homogeneous gas-phase protolytic reaction between SiF4 and CH3CH(CH3)OH producing SiF3OCH(CH3)2 and HF | PW6B95-D3(BJ)//ωB97X-D3(BJ) (remark: the same calculation in ωB97M-V missed its lab check on activation energies) | H(TS) − H(separated reactants) at 298 K on the singlet (S = 0) surface 66.4 kJ/mol
an O vacancy with added 2 H near the interface of amorphous ZrO2 on amorphous Al2O3, 0.1 Å into the amorphous Al2O3 from interface 1 | HSE06 (remark: one site in one model; the defect moves or rebonds away from this site; not checked against measurements) | total binding energy with respect to 2 isolated H atoms (positive = stable), with the charge state held at +1 3.39 eV
amorphous In-Ga-Zn oxide (In:Ga:Zn = 1:3:2), Ga atom (bonded to 4 O; 3.57 Å from the defect) at an O vacancy with one H 2.5 Å away (charge -1; as H on metal; the missing O was bonded to 2 In, 1 Ga and 1 Zn; the metals nearest to the vacant site are In at 1.8 Å, In at 1.9 Å, Ga at 2.3 Å, Zn at 2.5 Å and Zn at 3.7 Å) | r2SCAN (remark: not checked against measurements; a learned potential made the glass; metals trap two of the electrons, and in HSE06 such forms are almost never as stable as charge +1; without the cell's charged background, about 0.2 eV higher per unit of positive charge; with the core hole its sign may differ) | Ga 1s XPS binding energy shift (initial-state approximation) referenced to the mean of all Ga sites in the defect-free film -0.19 eV | initial-state ΔBE(Ga 1s) vs. the same atom without the defect 0.02 eV
vapor-phase conversion of Mo(CH2CHCHCH2)2 into Mo(CH2CHCHCH2)2(SiH3)2 via Si2H6 oxidative addition | ωB97X-D3(BJ) (remark: a species has a lower, rearranged form; the bond is only partly broken in the product) | 298 K reaction entropy at 1 bar -209.1 J/(mol K) | ZPE contribution to the enthalpy of reaction 21.6 kJ/mol
gas-phase ligand exchange Ru(CH3)Cp(CO)2 + AlCl3 → Ru(CH3)Cl(CO)2 + AlCpCl2 | r2SCAN-D4//ωB97X-D3(BJ) (remark: not checked against measurements; a lower saddle may exist) | singlet TS enthalpy at 298 K with respect to the isolated reactants (step 1 of 2) 41.2 kJ/mol
In-Ga-O in the amorphous phase (In:Ga at. ratio 1:5), Ga atom (with a share of the trapped electrons; neighbours O at 1.95, 2.04 and 2.15 Å; nearest metal Ga at 2.50 Å; 1.75 Å from the defect) at an O vacancy holding one H (charge -1; as H on metal; the missing O was bonded to 3 Ga; nearest metals Ga at 1.8 Å, Ga at 1.8 Å, Ga at 2.0 Å, Ga at 3.3 Å and Ga at 3.6 Å) | r2SCAN (remark: not checked against measurements; a learned potential made the glass; metals trap two of the electrons, and in HSE06 such forms are almost never as stable as charge +1; without the cell's charged background, about 0.2 eV higher per unit of positive charge; with the core hole its sign may differ) | Ga 1s XPS binding energy shift (initial-state approximation) referenced to the mean of all Ga sites in the defect-free film -0.02 eV | initial-state ΔBE(Ga 1s) vs. the same atom without the defect -0.71 eV
amorphous InGaZnO4, O atom (bonded to 2 Ga and 1 Zn; 3.26 Å from the defect) at an O vacancy holding one H (charge -1; as H on metal; the missing O was bonded to 1 Ga and 3 Zn; nearest metals Zn at 1.6 Å, Zn at 1.8 Å, Ga at 1.9 Å, Zn at 2.0 Å and In at 3.4 Å) | LAK on r2SCAN geometries (remark: such values missed their lab check; a learned potential made the glass; metals trap two of the electrons, and in HSE06 such forms are almost never as stable as charge +1) | ¹⁷O NMR quadrupolar coupling parameter C_Q 4.08 MHz
Al3Ir in P63/mmc, free-standing 0.83 nm thick (10-10) film, 7 atomic layers, both faces Al-terminated, 300 K, current along [1-210] | PBEsol on rescaled r2SCAN geometries (remark: not checked against measurements) | G_ball/W 3.84 G₀/nm | G_ballistic/A 0.358 ×10¹⁵ S/m² | (G_bal/A)/(G_bal/A)_bulk 1.33 | bulk-normalized conductivity (CRTA, same τ as bulk) 1.53
Ag in Fm-3m, vanadium (V, which isn't a vacancy) on Ag's site next to a vacancy of Ag, in the lowest form on its migration path | PBEsol (remark: a rival form or path lies close; this method missed its lab check) | V_rel -6.3 Å3
step C2H5* → CH3* + CH2* on the (131) surface of C54-TiSi2 (a < b < c) with Si/Ti termination | harmonic transition-state theory on optB88-vdW//rev-vdW-DF2 (remark: the same calculation in rev-vdW-DF2 missed its lab check on barriers) | log10 of the forward rate coefficient in s⁻¹ at 200 °C 2.9 | log10 of the forward rate coefficient in s⁻¹ at 300 °C 4.8 | log10 of the forward rate coefficient in s⁻¹ at 400 °C 6.2 | log10(k_rev/s⁻¹) at 300 °C, per site at unit coverages 2.6
lone Au adatom at a square-microfaceted A step on Ti(0001) | transition-state theory on r2SCAN+rVV10 with PBEsol's prefactor (remark: this method missed its lab check on barriers) | downhill hop rate across the step edge, per path, 25 °C 1700 s⁻¹ | downhill hop rate across the step edge, per path, 100 °C 110000 s⁻¹ | downhill hop rate across the step edge, per path, 250 °C 1.2e+07 s⁻¹ | downhill hop rate across the step edge, per path, 400 °C 1.6e+08 s⁻¹
substitutional Ru (Ni site) at the (111) twin boundary of NiSi in the MnP structure, solute concentration per unit boundary area: 0.88 nm⁻² | PBEsol (remark: not checked against measurements) | E_seg at the most stable site vs. the same site type in bulk NiSi (negative if bound) -0.35 eV
Zn2SiO4 in the amorphous state, reaction Zn-O + HCl → Zn-Cl + H-O of one molecule with one Zn-O bond, single 3.36 Å bond chosen for low E_TS, 3 O around the attacked Zn, 1 Si and 2 Zn around the leaving O, whose other bonds make 64°, 113° and 139° with this one | r2SCAN+rVV10 (remark: this method missed its lab check on reaction energies; a learned potential made the glass; other bonds change too; the search is unsure in glasses with a metal; the molecule falls apart with no barrier; the attacked bond doesn't fully break; counted from a lower form of the glass) | ΔE_r with respect to the isolated gas molecule and the empty glass host (exothermic if < 0) -2.02 eV
Hf0.75Zr0.25O2 with the monoclinic P21/c structure, Sc acceptors on 12.5% of the cation sublattice, O-site vacancies (3.12%) providing charge compensation, fully relaxed Hf21Zr7Sc4O62 supercell, one special quasi-random structure | r2SCAN+rVV10 | effective coordination number around O 3.4 | mean O bond length 2.124 Å
α-aluminum(III) oxide in #167, Zn-H pair (Zn_Al–H_i), charge -1, spin 1/2, about C3 symmetry, nucleus: Al with 6 O at 1.86 to 1.98 Å, 2.79 Å from the atom with the most spin, mean of 6 alike | PBEsol on HSE06 geometries (remark: this charge is never the stable one) | e²qQ/h of ²⁷Al -3.76 MHz | atomic spin population (Voronoi partitioning) -0.001 electrons
W diffusion along the Σ5 (001) twist grain boundary in fcc Rh | PBEsol (remark: the same calculation in r2SCAN missed its lab check) | segregation energy from the Rh lattice interior, most stable bulk site as reference (negative = stable segregation) -0.18 eV
Ru(CO)2 adsorbed on Al/Ru-terminated RuAl(110) | rev-vdW-DF2 | q_ads (Bader) -1.80 e | adsorbate-induced work function change, one adsorbate per 1.01 nm² 0.28 eV | highest-frequency harmonic mode of the adsorbate 1436 cm⁻¹
SiMe3Cl adsorbed on GaN(0001), with three F for every four top Ga atoms, coverage 0.95 per nm², intact | HSE06-D3//r2SCAN+rVV10 (remark: not checked against measurements; the slab has an unscreened polarization field; at best metastable, as a reacted form is lower in r2SCAN+rVV10; a bond of the surface opens) | E_ads (negative for stable adsorption) -1.66 eV
cubic BN (F-43m) with Ge at 6.25% of the N positions and a dopant density of 5.3 × 10²¹ /cm³, neutral impurities periodically arranged on sites of -43m symmetry, undoped crystal's r2SCAN cell dimensions, no spin-orbit interaction | TASK on r2SCAN geometries (remark: not checked against measurements; another form is close in energy, and other methods may prefer it; its carriers are neither clearly free nor bound; the valence band edge is ill-defined) | calculated mean position of the lowest impurity band in the minority spin channel within the gap above E_VBM 1.79 eV | calculated E_IB,bottom − E_V for the lowest minority-spin impurity band in the gap 1.59 eV | calculated maximum energy of the lowest minority-spin defect band in the gap above the valence band edge 2.62 eV | occupation of the lowest in-gap minority-spin impurity band 96 % | Ge site-projected fraction of the lowest minority-channel impurity band in the gap 37 % | weight of the lowest minority-spin in-gap impurity band on the atoms neighboring Ge 29 %
wurtzite aluminium nitride in #186, Ga-vacancy pair (Ga_Al–V_Al), charge -1, spin 1, about C1 symmetry, nucleus: N with 2 Al at 1.86 Å and 1 Ga at 1.92 Å, 3.53 Å from the atom with the most spin | HSE06 | l = 1 component of the spin population in the atom's PAW sphere 0.512 electrons
a-SiO2 with 4.1 F atoms/nm², etch step (*O)SiF3 + NF3(g) → *ONF2 + SiF4(g) (NF3 breaking the last Si-O back bond; once the site has reacted with 1 HF), at the silicon atom originally bound to fluorine at 1.56, 1.57 and 1.57 Å and to oxygen at 1.61 Å, with the 1.61 Å bond being cleaved, 1.45 nm² slab model | HSE06-D3(BJ)//r2SCAN+rVV10 with a CCSD(T) cluster correction (remark: not checked against measurements; one patch of a glass that a learned potential made; one site of one small amorphous model; the surface is metastable, as it has a lower form) | reactant adsorption energy (negative if bound) -0.12 eV | energy of reaction for infinitely separated reactants and products -0.17 eV | ΔE (separated reactants → adsorbed products) -0.46 eV
monoclinic zirconium(IV) oxide in #14, As substituting for O (As_O), at the 4e position, surrounded by 3 zirconium and 1 oxygen atoms averaging 2.21 Å away | DD-RSH-CAM | As–O nearest-neighbour bond length for charge +7 1.73 Å | off-center displacement of As (charge state +7) 1.78 Å
O on N's site with added H near the interface of Si3N4 on the polar faces of Al0.25Ga0.75N, 4.1 Å inside Al0.25Ga0.75N from interface 1, where its (0001) metal face meets Si3N4 | HSE06 (remark: one site in one model; the passivant doesn't stay bonded at the defect; its depth differs with its charge) | net magnetic moment (spin only) in charge state +2 0.00 Bohr magnetons
the reaction SiH4* → SiH3* + H* on Ru(10-15) precovered with 5.9 Si per nm², 1.35 nm² cell | rev-vdW-DF2 (remark: not checked against measurements; it may split as it lands) | reaction energy with each species adsorbed separately -1.10 eV